GeSe (germanium(II) selenide) (C2/m) / optB86b-vdW / density: 5.28 g/cm³ / energy above competing phases: 9 meV/atom; vs measured: GeSe (orthorhombic, Pnma): density = 5.6 g/cm³ (298 K)